We ran HSE06+D3 on LiZnSb [F-43m] and found that its net spin moment is 0.00 μB per atom. We ran DFT-r2SCAN on α-Li2O and found that its ρ is 2.08 g/cm^3, its energy relative to competing phases is -734 meV per atom and its E_coh is 3.98 eV per atom. In experiments on it, the density is 2.013 g/cm³ (given as specific gravity) and the cohesive energy is 279.7 kcal/mol (experimental atomization energy per formula unit). We ran DFT-HSE06 on scheelite-type BaMoO4 and found that its calculated direct band gap is 5.59 eV. Experimentally, it has an optical gap of 4.5 eV (scheelite, powder, ball-milled 5 h at 500 rpm, crystallite size 24 nm, UV-Vis absorption). When Tl2HgSiSe4 [I-42m] is calculated with DFT-HSE06, the calculated direct band gap is 1.32 eV. When K3BiF6 [Fm-3m] is calculated with DFT-r2SCAN, the net spin moment is 0.00 μB per atom. When hcp Mg is calculated with DFT-r2SCAN, the ρ is 1.80 g/cm^3, the energy relative to competing phases is -1 meV per atom, the E_coh is 1.71 eV per atom and the density of states at the Fermi level is 0.35 per eV per atom. Measurements on Mg (P63/mmc) find a density of 1.74 g/cm³ (HCP, 298 K) and a cohesive energy of 1.53 eV per atom. When KMgAs [P63/mmc] is calculated with r2SCAN+rVV10, the lowest optical phonon frequency is 62 cm⁻¹, the top of the phonon spectrum at Γ with the LO–TO correction applied is 349 cm⁻¹ and the K vibrational wavenumber (in phase with its own images) is 109.5 cm⁻¹. We ran DFT-r2SCAN on Mg3Cd [P63/mmc] and found that its electrical resistivity at 300 K is 6.6 μΩ-cm. We ran HSE06+D3 on LiMgSb [F-43m] and found that its calculated energy gap is 1.59 eV. We ran DFT-r2SCAN on CeHg2Cd [Fm-3m] and found that its atomic volume is 24.7 A^3/atom. When CeIn [Pmmm] is calculated with DFT-r2SCAN, the ρ is 7.40 g/cm^3, the energy relative to competing phases is -30 meV per atom, the E_coh is 3.73 eV per atom and the density of states at the Fermi level is 1.45 per eV per atom. When Ba2BiScO6 [Fm-3m] is calculated with DFT-r2SCAN, the ρ is 7.04 g/cm^3, the energy relative to competing phases is -98 meV per atom and the E_coh is 5.42 eV per atom. When La3Ga [P63/mmc] is calculated with DFT-PBE, the formation energy is -0.28 eV per atom. We ran r2SCAN+rVV10 on K2CuTaSe4 [Fddd] and found that its K0 is 23 GPa. When Mg3CdS4 [P-43m] is calculated with r2SCAN's bands fitted to HSE06's (with spin-orbit coupling), the band gap used in the calculation (HSE06 with spin-orbit coupling) is 3.74 eV. We ran anisotropic Eliashberg theory in PBEsol on Zr2AgH2 [I4/mmm] and found that its critical temperature within the anisotropic Migdal–Eliashberg formalism is 3.2 K.